{"formula": "bare W(110)", "case": "reaction Ru(tmm)(CO)3 → C7H5O3Ru* + H* (by C-H scission; Ru(tmm)(CO)3 = tricarbonyl(trimethylenemethane)ruthenium) at a full inhibitor layer of pyridine (bound by pyridine → C5H4N* + ½ H2; 4.7 per nm²), less one molecule per cell,, 1.48 nm² cell", "xc": "optB88-vdW//r2SCAN+rVV10", "remark": "not checked against measurements; the inhibitors move aside, over an unknown barrier; the top may be a constrained point on the way into the layer", "energy of the transition state with respect to the separated reactants [eV]": 0.07, "Ea from the adsorbed state [eV]": 0.83, "change in transition-state energy due to the inhibitor (inhibited − uninhibited, most favorable site on each) [eV]": 4.65}
{"formula": "amorphous HfO2 surface with an OH density of 6.7 nm⁻²", "case": "reaction O-[C6H15Si]* + Hf(NMe2)4 → O-Hf(NMe2)3* + [C6H15Si]NMe2 (Hf(NMe2)4 = tetrakis(dimethylamido)hafnium) at a full inhibitor layer of butyl(dimethylamino)dimethylsilane (bound by SiMe2(nBu)(NMe2) + H* → SiC6H15* + C2H7N; 2.5 per nm²), surface cell area 1.19 nm²", "xc": "optB88-vdW//r2SCAN+rVV10", "remark": "not checked against measurements; from a constrained structure, not a true saddle; one patch of a glass that a learned potential made", "energy of the transition state with respect to the separated reactants [eV]": 3.26, "Ea from the adsorbed state [eV]": 4.33}
{"formula": "bare Cu(111) surface", "case": "reaction HfCl4 → HfCl3* + Cl* at a full inhibitor layer of 1,2-ethanedithiol (bound by ethanedithiol → C2H5S2* + ½ H2; 6.1 per nm²), less one molecule per cell,, surface cell area 1.48 nm²", "xc": "r2SCAN+rVV10", "remark": "not checked against measurements; a surface atom is drawn up, over an unknown barrier; an unconfirmed saddle; the reference layer relaxed to a lower form", "energy of the transition state with respect to the separated reactants [eV]": 0.73, "Ea from the adsorbed state [eV]": 1.98, "change in transition-state energy due to the inhibitor (inhibited − uninhibited, most favorable site on each) [eV]": 1.84}
{"formula": "bare Ru(0001) surface", "case": "reaction HfCl4 → HfCl3* + Cl* at a full inhibitor layer of octylphosphonic acid (bound by OctPO3H2 → PC8H18O3* + ½ H2; 5.7 per nm²), surface cell area 1.57 nm²", "xc": "r2SCAN+rVV10", "remark": "not checked against measurements; from a constrained structure, not a true saddle; includes a rearrangement of the surface", "energy of the transition state with respect to the separated reactants [eV]": 3.01, "Ea from the adsorbed state [eV]": 3.42, "change in transition-state energy due to the inhibitor (inhibited − uninhibited, most favorable site on each) [eV]": 5.82}
{"formula": "uncovered cubic TaN(100) in a distorted form", "case": "reaction HfCl4 → HfCl3* + Cl* at a full inhibitor layer of pyridine (bound by pyridine → C5H4N* + ½ H2; 5.2 per nm²), surface cell area 1.54 nm²", "xc": "rev-vdW-DF2//r2SCAN+rVV10", "remark": "not checked against measurements; from a constrained structure, not a true saddle; the ideal slab's distortion is peculiar to this cell; the reference layer relaxed to a lower form; the top may be a constrained point on the way into the layer", "energy of the transition state with respect to the separated reactants [eV]": 2.20}
{"formula": "bare Rh(111) surface", "case": "reaction [C5H14NSi]* + Ru(EtCp)2 → EtCp* + [C5H14NSi]Ru(EtCp)* (Ru(EtCp)2 = bis(ethylcyclopentadienyl)ruthenium) at a full inhibitor layer of (dimethylamino)trimethylsilane (bound by SiMe3(NMe2) → SiC5H14N* + ½ H2; 2.0 per nm²), surface cell area 0.99 nm²", "xc": "rev-vdW-DF2//r2SCAN+rVV10", "remark": "not checked against measurements; from a constrained structure, not a true saddle; its electronic state is in doubt; r2SCAN+rVV10's magnetism here may be an artefact", "energy of the transition state with respect to the separated reactants [eV]": 5.25}
{"formula": "amorphous MoO3 surface bearing 4.1 OH groups per square nanometer, a model of the native oxide on Mo metal", "case": "reaction O-H* + MoCl5 → O-MoCl4* + HCl at a full inhibitor layer of (dimethylamino)trimethylsilane (bound by SiMe3(NMe2) + H* → SiC3H9* + C2H7N; 2.7 per nm²), less one molecule per cell,, surface cell area 1.46 nm²", "xc": "r2SCAN+rVV10", "remark": "not checked against measurements; from a constrained structure, not a true saddle; one patch of a glass that a learned potential made; the products lie above the transition state", "energy of the transition state with respect to the separated reactants [eV]": -0.54, "change in transition-state energy due to the inhibitor (inhibited − uninhibited, most favorable site on each) [eV]": -0.24}
{"formula": "bare TiN(100)", "case": "reaction [C4H9S]* + LaCp3 → C5H5* + [C4H9S]La(C5H5)2 (LaCp3 = tris(cyclopentadienyl)lanthanum) at a full inhibitor layer of butanethiol (bound by BuSH → C4H9S* + ½ H2; 5.6 per nm²), 1.78 nm² cell", "xc": "r2SCAN+rVV10", "remark": "not checked against measurements; an inhibitor lifts off the surface, over an unknown barrier; from a constrained structure, not a true saddle; the reference layer relaxed to a lower form", "energy of the transition state with respect to the separated reactants [eV]": 3.95, "Ea from the adsorbed state [eV]": 4.67}
{"formula": "amorphous SiO2 surface with an OH density of 4.1 nm⁻²", "case": "reaction Ru(tmm)(CO)3 → Ru(tmm)(CO)2* + CO (Ru(tmm)(CO)3 = tricarbonyl(trimethylenemethane)ruthenium) at a full inhibitor layer of octylphosphonic acid (bound by OctPO3H2 + OH* → PC8H18O3* + H2O; 4.1 per nm²), less one molecule per cell,, surface cell area 1.45 nm²", "xc": "HSE06-D3(BJ)//r2SCAN+rVV10", "remark": "not checked against measurements; a higher saddle may lie on the way; from a constrained structure, not a true saddle; one patch of a glass that a learned potential made; the reference layer relaxed to a lower form; the slab has a lower form", "energy of the transition state with respect to the separated reactants [eV]": 1.96, "Ea from the adsorbed state [eV]": 2.51, "change in transition-state energy due to the inhibitor (inhibited − uninhibited, most favorable site on each) [eV]": 1.02}
{"formula": "OH-terminated disordered RuO2 layer on Ru(0001) at 3.8 OH/nm², modelling native ruthenium oxide", "case": "reaction Ru(EtCp)2 → C14H17Ru* + H* (by C-H scission; Ru(EtCp)2 = bis(ethylcyclopentadienyl)ruthenium) at a full inhibitor layer of butylphosphonic acid (bound by BuPO3H2 + OH* → PC4H10O3* + H2O; 3.8 per nm²), surface cell area 1.57 nm²", "xc": "r2SCAN+rVV10", "remark": "not checked against measurements; one patch of a glass that a learned potential made", "energy of the transition state with respect to the separated reactants [eV]": 1.30, "Ea from the adsorbed state [eV]": 2.22, "change in transition-state energy due to the inhibitor (inhibited − uninhibited, most favorable site on each) [eV]": 1.72, "reaction energy from the separated reactants to the adsorbed products [eV]": 0.99}